Calculated properties

1. C2ClNO (P-1), at 6 GPa: r²SCAN+D3(BJ) average volume per atom 13.0 Å³/atom
2. Ni4TeS3 (Pm), +1.5% uniaxial strain along [100]: DFT-HSE06 calculated band gap 0.00 eV
3. TiNiPd2 (P4/mmm), at 9 GPa: DFT-HSE06 near-Fermi-level density of states (DOS, window half-width ≈ 0.2 eV) 0.256 states/eV per atom, ⟨vF⟩ 3.350 10⁵ m/s
4. BeMg3SeTeS2 (Cm), +0.8% uniaxial strain parallel to [010]: DD-r²SCANH+SOC calculated Eg (direct) 4.135 eV
5. Pb4CdSTe4 (R-3m), under 4 GPa: CAM-B3LYP calculated Eg (direct) 3.161 eV
6. InGaBAlP4 (Pm), -3.6% uniaxial strain parallel to [001]: DFT-HSE06 wavenumber of the lowest-lying optical phonon at the Brillouin zone centre (negative if imaginary) 68.45 cm⁻¹
7. Ga2AlPSb2 (I-4m2): r²SCAN0 average volume per atom 25.5 Å³/atom
8. Hf2CuAs4 (P-4m2): DFT (LDA) calculated band gap 0.00 eV
9. Mn4Pt3Ni (P4/mmm): LDA (VWN) total magnetic moment per atom 2.17 μ_B/atom
10. RbTaSCl4 (C2), +2% (010) biaxial strain, out-of-plane dimension fixed: DFT-r2SCAN εs 6.8
11. zinc-blende indium(III) antimonide, +2% uniaxial strain parallel to [110]: DFT-HSE06 (remark: doubtful: the step to a band edge, which was taken from another method's bands, may not hold here) calculated band gap 0.24 eV; vs experimental value: unstrained InSb (sphalerite, F-43m): band gap = 0.17 eV (300 K, direct)
12. Ag3NbSeTe3 (R3m): DFT-PBEsol (remark: without LO-TO splitting) highest optical phonon frequency at Γ 278 cm⁻¹